Simulation summary

Compound & Symmetry & Method & Remark & Calculated E$_g$^dir [eV] & Calculated SOC-corrected band gap [eV] & Calculated lowest direct bandgap including spin-orbit interaction [eV] \\
\hline
HoWO4Cl & C2/m & HSE06 hybrid DFT & 4f levels left out & 4.85 & 4.42 & 4.79 \\